Computed values

tetragonal Cu-Au-Li compound CuAuLi8 (#88) was studied in HSE (remark: doubtful: it includes the strain energy of another functional's geometry), where its excess enthalpy over a mechanical mixture of I4/m AuLi4 and I4/m CuLi4 equals 0.112 meV atom⁻¹.